| Compound | Symmetry | System | Method | Remark | Result | lab value |
|---|---|---|---|---|---|---|
| Cr$_2$Mg$_2$O$_7$ (110) surface | C2/m, no. 12 | 4.9 Å film | DFT-r2SCAN | - | net magnetization 0.18 μ_B/atom | - |
| GaAgAu$_2$Ba (100) surface | I$\bar{4}$m2, no. 119 | 4.4 Å film | DFT-PBEsol | - | E$_{vac}$ − E$_F$ 3.12 eV | - |
| MnBaPF (100) surface | P4/nmm, no. 129 | 5.9 Å film | DFT-HSE06 | doubtful: it includes the strain energy of another functional's geometry | surface energy per unit area 1.12 J/m2 | - |
| Li2HOCl | P4mm | sheet, 1 layer | r²SCAN+rVV10 | - | calculated bandgap energy 4.37 eV | - |
| Al$_2$Zn$_3$Pd$_2$ | C2/m, no. 12 | - | vdW-DF-cx | - | lowest Γ-point phonon frequency excluding acoustic modes (imaginary reported as negative) 108.3 1/cm | - |
| Al$_2$GaPt$_4$Y | R$\bar{3}$m, no. 166 | neutral Ga vacancy, 32-atom cell, from the pure elements | SevenNet-0 (machine-learned potential) | - | formation enthalpy 0.96 eV | - |
| V4Mo | R-3m | (0001) surface, 8.7 Å film | DFT-PBEsol | - | surface energy per unit area 3.22 J/m2 | - |
| CoTa | P6$_3$/mmc, no. 194 | neutral antisite Co on the Ta sublattice (16-fold site), 36-atom cell, Co-rich | DFT-r2SCAN | - | formation enthalpy 0.90 eV | - |
| SnMn$_3$Ge$_2$ | P6/mmm, no. 191 | Si dopant on a Ge site, 1 in 12 | DFT-r2SCAN | - | substitution energy -0.14 eV | - |
| La2Pd6BSn | C2/m | neutral La interstitial, 30-atom cell, from the pure elements | DFT-r2SCAN | - | formation enthalpy -0.09 eV | - |
| triclinic Sb2SSeTe | P1, #1 | neutral Vac_S defect (site 1 of 3), 30-atom cell, from the pure elements | BEEF-vdW | doubtful: it includes the strain energy of another functional's geometry | formation enthalpy 1.35 eV | - |
| Sc2Te3 | C2/m | - | DFT-HSE06 | - | calculated minimum vertical band gap 1.572 eV | - |
| Ag$_4$CaSrGe$_2$S$_8$ | P222, no. 16 | - | DFT (LDA) | - | ΔE$_{mix}$ vs. I222 SrAg$_2$GeS$_4$ and I222 CaAg$_2$GeS$_4$ 1.050 meV atom⁻¹ | - |
| wurtzite ZnO | P63mc | Se substituting for Zn, 1 in 18 | DFT-HSE06 | - | calculated width of the largest electronic gap close to E$_F$ 1.812 eV; calculated energy gap between occupied and unoccupied states 1.812 eV | undoped ZnO (hexagonal, P63mc): band gap = 3.3 eV |
| Al$_2$Ag$_2$Se$_3$S | C2, no. 5 | - | DFT-PBEsol | - | K$_0$ 45 GPa | - |
| OsTaSb | - | (110) thin film, about 13 Å thick (on the ordered crystal's own axes), with Bi for the outermost Sb | DFT-r2SCAN | - | calculated bandgap energy 0.00 eV | - |
| TlRbI$_2$ | R3m, no. 160 | Pb dopant on a Tl site, 1 in 7 | optB86b-vdW | - | total spin moment per cell 0.999 Bohr magnetons; maximum spin magnetic moment on a single atom 0.421 Bohr magnetons | - |
| Co$_3$Ir | P$\bar{6}$m2, no. 187 | - | DFT-PBEsol | - | mean density of states in a window of roughly ±0.2 eV centred on E$_F$ 1.212 states/eV per atom; DOS spin polarization near E$_F$ -28.10 %; maximum spin magnetic moment on a single atom 1.739 Bohr magnetons | - |
| LuCuSi | P63/mmc | - | DFT-HSE06 | - | calculated bandgap energy 0.00 eV | - |
| InCoSc$_3$ (10$\bar{1}$0) surface | P6$_3$/mmc, no. 194 | 5.9 Å film | DFT-HSE06 | - | E$_{vac}$ − E$_F$ 3.64 eV | - |
| Pb$_3$Zr$_5$Se | P6$_3$/mcm, no. 193 | neutral antisite Zr on the Pb sublattice, 36-atom cell | SOGGA | - | mean density of states in a window of roughly ±0.4 eV centred on E$_F$ 0.608 states/eV per atom | - |
| WN$_2$ | P6$_4$22, no. 181 | - | HISS+SOC | - | calculated bandgap energy 2.02 eV | - |
| Ag2CuSnSe4 | I-42m | (100) surface, 8.5 Å film | r²SCAN+D3(BJ) | - | surface energy per unit area 0.70 J/m2 | - |
| MnP-type PdSi | Pnma, no. 62 | - | DFT-r2SCAN | - | heat of formation -0.51 eV per atom | formation enthalpy = -57.8 kJ/mol |